VSb2 on an AlN(0001) substrate was studied in r²SCAN with HSE06 band edges (remark: this method failed its lab check), where its E_c − E_F at the interface equals 1.87 eV and its E_F − E_v at the interface equals 3.74 eV.
Within r²SCAN, amorphous Tb0.8Mg0.2O1.4 on GaN (remark: a learned potential made the glass) is found to have a dielectric layer mass density of 7.201 g/cm3 and an insulator ε_∞ of 3.712.